When the (010) CrCaSrF7 surface (Pnma, #62) (F-terminated, with F and SrCaCrF3 beneath, from the bulk band edges) is calculated with HSE06 hybrid DFT, the electron affinity is 2.6 eV.